Calculated properties

Al<sub>4</sub>GaP<sub>2</sub>Sb<sub>3</sub> (space group R3m, #160); PBEsol; volume: 25.4 Å^3/atom